DFT results

| Formula | Symmetry | Theory | Modulus of rigidity (G) [GPa] | Young's modulus (Y) [GPa] |
|---|---|---|---|---|
| BiRh3Sn2 | No. 189 | r²SCAN | 71 | 181 |